Simulation summary

GGA-PBE gives the Y-Ta-Mo-W compound YTaMo3W (R3m, no. 160) a formation energy of 0.09 eV/atom.
GGA-PBEsol gives the (100) face of indium gallium telluride In4GaTe5 (C2/m, no. 12) (18.6 Å thick layer) a surface energy per unit area of 0.41 J/m2.
optB88-vdW predicts that In3Ga3SbAs5 (Cm, no. 8) (remark: doubtful: it includes the strain energy of another functional's geometry) has a formation energy of -0.22 eV/atom.
GGA-PBE predicts that SnGeSi (Cm) has a shortest distance between non-H atoms of 2.433 angstrom.
r²SCAN predicts that Pb incorporated on the vanadium sublattice (Pb_V) in titanium vanadium oxide TiVO3 (R3c, no. 161) (25% Pb doping) (remark: not the ground state) has a unit-cell parameter a of 5.223 angstrom, a unit cell dimension c of 13.97 angstrom, an average bond length at the dopant site (6 nearest neighbors) of 2.503 angstrom and a relative change in mean atomic volume of 5.875 %.
GGA-PBE gives the Ti-Nb-Ru compound Ti4NbRu5 (P4/m, no. 83) a density of electronic states g(E) within roughly 0.4 eV on either side of the Fermi level of 0.442 states/eV per atom.
optB88-vdW predicts that the (010) face of magnesium zinc oxide MgZnO2 (Cm, no. 8) (5.0 Å thick layer) (remark: doubtful: it includes the strain energy of another functional's geometry) has a surface energy per unit area of 1.54 J/m2.
GGA-PBEsol gives P incorporated on the Ge sublattice (PGe) (site 1 of 4) in GeSi2 (P3m1, no. 156) (1 out of 12) (remark: doubtful: it includes the strain energy of another functional's geometry) a substitutional energy of 0.23 eV.
DFT-LDA gives SnGeSi4 (Imm2, no. 44) (remark: doubtful: the gap is so narrow that the bands may be inverted) a hole effective mass (harmonic mean over directions) of 0.134 m₀.
vdW-DF-cx predicts that a neutral missing Cd atom (VCd) in Sr2PbO4-type cadmium stannate (28-atom supercell) has a total spin magnetic moment of the cell of 1.995 Bohr magnetons and a maximum local spin moment of 0.286 Bohr magnetons.
GGA-PBEsol gives the (11-20) face of niobium vanadium nitride NbVN2 (P-6m2, no. 187) (7.2 Å thick layer) a density of electronic states g(E) within roughly 0.2 eV on either side of the Fermi level of 0.683 states/eV per atom.
SevenNet-0 (machine-learned potential) gives the Pd-Ni compound PdNi4 (C2/m, no. 12) a lowest zone-center optical phonon frequency (negative if imaginary) of 101.2 cm-1.
GGA-PBE predicts that the yttrium scandium oxide Y3ScO6 (R3, no. 146) has a unit-cell parameter a of 5.696 angstrom, a unit cell dimension c of 14.92 angstrom, a calculated density of 4.844 g cm⁻³, an average distance from each atom to its closest neighbor of 2.178 angstrom and an average distance between Y and its 6 nearest neighbours of 2.299 angstrom.
GGA-PBEsol predicts that a (0001) slab of Mg-Al compound MgAl2 (roughly 7 Å in thickness, a {111} face of the cubic parent, outermost aluminum substituted with cadmium) has an average distance from each atom to its closest neighbor of 2.960 angstrom, an out-of-plane distance between the outermost atoms of 5.436 angstrom and a shortest interatomic distance between a substituted site and the remainder of the film of 3.211 angstrom.
SCAN gives the neutral C interstitial (C_i) in palladium chromium oxide PdCrO2 (R-3m, no. 166) (relative to the pure elements, supercell of 28 atoms) (remark: not the ground state; doubtful: it includes the strain energy of another functional's geometry) an energy of formation of 2.51 eV.
LDA (VWN) gives Br substituting for Te in NiAs-type CrTe (P63/mmc) (16.7% Br) a density of electronic states g(E) within roughly 0.4 eV on either side of the Fermi level of 0.588 states/eV per atom, a spin polarisation in the vicinity of the Fermi level of 52.33 %, a total spin magnetic moment of the cell of 24.46 Bohr magnetons and a maximum local spin moment of 3.780 Bohr magnetons.
LAK gives Pd2GeSi (Pmc21) a density of electronic states g(E) within roughly 0.4 eV on either side of the Fermi level of 0.240 states/eV per atom.
revPBE gives the (110) face of MoGeSi (I4mm, no. 107) (9.3 Å thick layer) a density of electronic states g(E) within roughly 0.2 eV on either side of the Fermi level of 0.552 states/eV per atom.
WC predicts that the aluminum indium oxide AlInO3 (R3c, no. 161) (remark: doubtful: it includes the strain energy of another functional's geometry) has a formation energy of -2.36 eV/atom.
GGA-PBE gives WMoN2 (P3m1) a density of electronic states g(E) within roughly 0.4 eV on either side of the Fermi level of 0.407 states/eV per atom.
GGA-PBE predicts that the (100) surface of InAl2PAs2 (Imm2) (8.2 Å film) has a surface energy per unit area of 0.64 J/m2.
DFT-LDA predicts that the (100) surface of Hf6CN5 (C2/m) (20.3 Å film) (remark: doubtful: it includes the strain energy of another functional's geometry) has a surface energy per unit area of 1.79 J/m2.
GGA-PBE predicts that Mn3Co3AsP2 (P-62m) has a unit-cell parameter a of 5.911 angstrom, a unit cell dimension c of 3.532 angstrom, a calculated density of 7.435 g cm⁻³, an average distance from each atom to its closest neighbor of 2.306 angstrom and an average distance between P and its 3 nearest neighbours of 2.199 angstrom.
GGA-PBEsol predicts that the lanthanum niobium chromium germanide La2NbCrGe6 (P-3m1, no. 164) has a density of electronic states g(E) within roughly 0.4 eV on either side of the Fermi level of 0.451 states/eV per atom, an alloy formation enthalpy from the P63/mmc parent compounds LaCrGe3 and LaNbGe3 of 7.709 meV/atom, a G_H of 68.09 GPa, a VRH Young's modulus of 167.9 GPa, a highest Γ-point phonon frequency of the simulation cell of 275.5 cm-1 and a Poisson's ratio (Voigt–Reuss–Hill average) of 0.233.
r²SCAN gives a sheet of W2Te3S (Cm) (2 layers) (remark: doubtful) an ionisation energy of 4.92 eV.
r²SCAN gives the lithium titanium oxide LiTiO2 (I41/amd, no. 141) a formation energy of -2.92 eV/atom.
PET-OMat-S (machine-learned potential) gives the hafnium zirconium titanium nitride Hf3ZrTi2N6 (Pm, no. 6) a formation energy of -1.79 eV/atom.
MACE-MPA-0+D3(BJ) (machine-learned potential) gives Bi incorporated on the Zn sublattice (BiZn) in ZnSiN2 (zinc silicon nitride) (R3m, no. 160) (1 out of 7) a substitutional energy of 3.06 eV.
DFT-LDA predicts that the (100) face of Cu-Al compound CuAl5 (Cmmm, no. 65) (7.9 Å thick layer) has a workfunction of 4.34 eV.
optB86b-vdW gives a (110) slab of Ni-Fe compound NiFe (roughly 9 Å in thickness, a {100} face of the cubic parent, outermost iron substituted with copper) a workfunction of 4.90 eV.
r²SCAN gives the strontium titanium niobium oxide Sr2TiNbO6 (Fm-3m, no. 225) a density of electronic states g(E) within roughly 0.4 eV on either side of the Fermi level of 0.215 states/eV per atom.
PET-OMAD-S (machine-learned potential) predicts that ZnCd7S4Se3Te (Pm, no. 6) has a formation energy of -0.58 eV/atom.